Simulation summary

Formula & Space group & System & Functional & Volume [Å^3/atom] \\
\hline
MnCoNi2 & Pmmm & -2.4% uniaxial strain along [100] & PET-OMat-S (machine-learned potential) & 11.2 \\
AuSbO2 & R-3m & - & DFT (PBE) & 18.2 \\
As2 In3 P1 & Pmm2 & (001) plane strained biaxially by +2% & DFT (PBEsol) & 27.7 \\
Pt7Si4 & Imm2 & at 4 GPa & MACE-MPA-0 (machine-learned potential) & 14.7 \\